Computed values

| formula | space group | theory | magnetic moment [μ_B/atom] |
|---|---|---|---|
| La2WO6 | I-42m | r²SCAN | 0.00 |